Calculated properties

| formula | space group | method | result |
|---|---|---|---|
| U3Fe4Ge4 | Immm | r2SCAN | mean U Bader volume 21.0 Å³; mean Fe Bader volume 13.5 Å³; mean Ge Bader volume 19.3 Å³ |
| CaIn3Bi2 | C2/c | r2SCAN+rVV10 | mean Ca Bader volume 15.3 Å³; mean In Bader volume 27.8 Å³; mean Bi Bader volume 36.8 Å³ |
| triclinic Ag₂BaSSnTe₃ | P1 | r2SCAN+rVV10 | mean Ag Bader volume 23.0 Å³; mean Ba Bader volume 28.9 Å³; mean Sn Bader volume 22.1 Å³; mean Te Bader volume 40.9 Å³; mean S Bader volume 29.7 Å³ |
| orthorhombic As₄Pt₄Sr₃ | Pmmm | r2SCAN | mean Sr Bader volume 17.8 Å³; mean Pt Bader volume 24.4 Å³; mean As Bader volume 21.6 Å³ |
| TbCu4Al8 | I4/mmm | r2SCAN | mean Tb Bader volume 17.3 Å³; mean Cu Bader volume 18.4 Å³; mean Al Bader volume 13.0 Å³ |
| cubic cadmium(II) oxide | Pm-3m | r2SCAN | mean Cd Bader volume 12.8 Å³; mean O Bader volume 11.3 Å³ |
| rhombohedral Ag₁₂Ga₆Sn | R-3 | r2SCAN | mean Ag Bader volume 17.8 Å³; mean Ga Bader volume 16.2 Å³; mean Sn Bader volume 20.1 Å³ |
| monoclinic Bi₆La₅Y | C2/m | r2SCAN+rVV10 | mean La Bader volume 25.0 Å³; mean Y Bader volume 18.5 Å³; mean Bi Bader volume 47.1 Å³ |
| tetragonal In₂LaMgZn | I-4m2 | r2SCAN | mean La Bader volume 26.2 Å³; mean Mg Bader volume 7.6 Å³; mean Zn Bader volume 22.5 Å³; mean In Bader volume 33.7 Å³ |
| Ti2Fe2Rh2InAl | P-4m2 | r2SCAN | mean Ti Bader volume 9.8 Å³; mean Fe Bader volume 14.7 Å³; mean Rh Bader volume 21.5 Å³; mean In Bader volume 16.6 Å³; mean Al Bader volume 7.1 Å³ |
| monoclinic Co₃Si₅Y₂ | C2/c | r2SCAN | mean Y Bader volume 13.9 Å³; mean Co Bader volume 14.2 Å³; mean Si Bader volume 15.2 Å³ |
| tetragonal AsLaRh₂Sn | P4/nmm | r2SCAN | mean La Bader volume 21.8 Å³; mean Rh Bader volume 20.5 Å³; mean Sn Bader volume 21.3 Å³; mean As Bader volume 18.0 Å³ |
| monoclinic BrCGd | C2/m | r2SCAN+rVV10 | mean Gd Bader volume 16.6 Å³; mean C Bader volume 14.0 Å³; mean Br Bader volume 35.6 Å³ |
| tetragonal AuRuV | P4/nmm | r2SCAN | mean V Bader volume 9.9 Å³; mean Ru Bader volume 16.6 Å³; mean Au Bader volume 18.1 Å³ |
| monoclinic NiO₄Rh | P2/m | r2SCAN+U | mean Ni Bader volume 7.4 Å³; mean Rh Bader volume 10.1 Å³; mean O Bader volume 10.3 Å³ |
| rhombohedral AuCo₂Ge₄ | R-3m | r2SCAN | mean Co Bader volume 12.0 Å³; mean Au Bader volume 21.8 Å³; mean Ge Bader volume 15.4 Å³ |
| cubic HfIrPdSc | F-43m | r2SCAN | mean Sc Bader volume 10.0 Å³; mean Hf Bader volume 13.4 Å³; mean Ir Bader volume 26.0 Å³; mean Pd Bader volume 20.5 Å³ |
| orthorhombic AlCCo₂Sc | Cmcm | r2SCAN | mean Sc Bader volume 10.4 Å³; mean Co Bader volume 16.5 Å³; mean Al Bader volume 6.7 Å³; mean C Bader volume 12.5 Å³ |
| monoclinic As₄Hf₃NiPd₃ | Pm | r2SCAN | mean Hf Bader volume 13.7 Å³; mean Ni Bader volume 13.0 Å³; mean Pd Bader volume 18.2 Å³; mean As Bader volume 20.9 Å³ |
| orthorhombic AsBi₂Pd₃ | Cmc2₁ | r2SCAN | mean Pd Bader volume 18.4 Å³; mean Bi Bader volume 25.0 Å³; mean As Bader volume 17.8 Å³ |
| monoclinic Cd₂Cl₆Zn | C2/c | r2SCAN+rVV10 | mean Cd Bader volume 16.1 Å³; mean Zn Bader volume 11.8 Å³; mean Cl Bader volume 29.9 Å³ |
| monoclinic C₃H₂AgN₃O₃ | P2₁/c | r2SCAN+rVV10 | mean Ag Bader volume 18.7 Å³; mean C Bader volume 7.1 Å³; mean O Bader volume 14.3 Å³; mean N Bader volume 12.4 Å³; mean H Bader volume 2.3 Å³ |
| monoclinic Nb₃Ti₃Zr | P2₁/m | r2SCAN | mean Zr Bader volume 17.0 Å³; mean Ti Bader volume 13.8 Å³; mean Nb Bader volume 23.4 Å³ |
| beta-beryllium chloride | - | r2SCAN | mean Be Bader volume 1.8 Å³; mean Cl Bader volume 32.0 Å³ |
| monoclinic AlRu₂Y₂ | C2/c | r2SCAN | mean Y Bader volume 16.0 Å³; mean Ru Bader volume 28.6 Å³; mean Al Bader volume 12.0 Å³ |
| Tl3Pu2ZrTe6 | C2/m | r2SCAN+rVV10 | mean Tl Bader volume 31.7 Å³; mean Pu Bader volume 23.7 Å³; mean Zr Bader volume 16.3 Å³; mean Te Bader volume 41.2 Å³ |
| monoclinic C₁₂H₈Cl₂MnN₄ | P2₁/c | r2SCAN+rVV10 | mean Mn Bader volume 10.9 Å³; mean C Bader volume 10.2 Å³; mean N Bader volume 18.3 Å³; mean H Bader volume 5.8 Å³; mean Cl Bader volume 29.1 Å³ |
| orthorhombic HoNiSn | Pnma | r2SCAN | mean Ho Bader volume 16.7 Å³; mean Ni Bader volume 18.1 Å³; mean Sn Bader volume 24.8 Å³ |
| rhombohedral Fe₉Hf₂Zr | R-3m | r2SCAN | mean Hf Bader volume 14.3 Å³; mean Zr Bader volume 14.5 Å³; mean Fe Bader volume 13.9 Å³ |
| Rb3NaTiO4 | P21/c | r2SCAN | mean Rb Bader volume 25.9 Å³; mean Na Bader volume 9.1 Å³; mean Ti Bader volume 8.4 Å³; mean O Bader volume 19.2 Å³ |
| orthorhombic ordered In₀.₁₈₇₅Ga₀.₈₁₂₅ | Pmm2 | r2SCAN | mean In Bader volume 22.9 Å³; mean Ga Bader volume 19.2 Å³ |
| Sr3GeO5 | P4/ncc | r2SCAN | mean Sr Bader volume 16.9 Å³; mean Ge Bader volume 8.0 Å³; mean O Bader volume 16.1 Å³ |